First-principles data

LiAg7Hg3Sn4TcTe8Se8 [P1, #1] | r2SCAN+rVV10 | cell volume per atom 29.9 A^3/atom
LiSi2P3 [Cmc21, #36] | r2SCAN | ΔHf -0.38 eV/atom
TlSb3(N3)12 [P1, #1] | r2SCAN+rVV10 | cell volume per atom 13.4 A^3/atom
mercury germanide Hg4Ge23 [Pm-3n, #223], (110)-oriented surface | r2SCAN | VBM depth below vacuum 4.97 eV